Mo₂RhAl [Pmmm]
functional: GAM
V/N: 14.9 Å³ per atom

WMoPt₄ [P4/mmm]
functional: TPSS
ΔHf: -0.31 eV/atom

MgZr₃ [I4/mmm], +0.75% equibiaxial strain in (001)
functional: GGA-PBEsol
remark: doubtful: the average over energy may be far from the value at the Fermi level itself, and can even change the other way
DOS near EF (about ±0.2 eV): 0.786 states/eV per atom

TeSe2 [C2], +0.8% uniaxial strain along [010]
functional: optB86b-vdW
remark: doubtful: it relaxed to a cell whose proportions differ from the given one's by over 8%; without LO-TO splitting
ω_max(Γ): 171 cm-1

BaPtSb₂ [P2/m], lattice fixed to that of BaPtAs₂
functional: GGA-PBEsol
remark: doubtful: two programs disagree under PBEsol
avg. Fermi velocity vF: 6.585 10⁵ m/s
direction-averaged ωp: 3.613 eV
orientation-averaged ρλ product: 31.59 10⁻¹⁶ Ω m²

Ti₂MnB₂ [Cmmm]
functional: HSE
minimum optical phonon frequency ω_min at the Γ point (imaginary modes negative): 239.2 cm-1

Ca₂AgCd [Fm-3m]
functional: HSE
incompressibility: 33 GPa

LiCaIrH₆ [F-43m]
functional: N12
effective mass of electrons: 0.51 m_0

MgVPO₂F₈ [Cm]
functional: HSE06+D3(BJ)
calculated band gap: 4.02 eV

RbScO2 [P4/nmm]
functional: GGA-PBEsol
static dielectric constant ε0: 8.9

CdBe6S7 [R3m]
functional: SevenNet-0 (machine-learned potential)
V/N: 15.8 Å³ per atom

CuAl₂AsS₂ [I-4m2]
functional: evGW0@r2SCAN
calculated band gap: 1.79 eV

Ge₃N₂O₃ [Cmcm], lattice fixed to that of Ti₃N₂O₃
functional: r²SCAN
minimum optical phonon frequency ω_min at the Γ point (imaginary modes negative): -66.64 cm-1
mean electronic dielectric constant ε∞: 5.248
directionally averaged long-wavelength refractive index: 2.291

SnF₃ [C2/m]
functional: r2SCAN+D3(BJ)
remark: without LO-TO splitting
ω_max(Γ): 529 cm-1

NbAg₂ [P6/mmm], at p = 12 GPa
functional: PET-OMAD-S (machine-learned potential)
minimum optical phonon frequency ω_min at the Γ point (imaginary modes negative): 54.04 cm-1

InGaN₂ [R3m], +2% equibiaxial strain in (0001)
functional: GFN1-xTB (tight binding)
elastic strain energy: 5.865 meV per atom
mean in-plane normal stress in the tension-positive convention: 3.025 GPa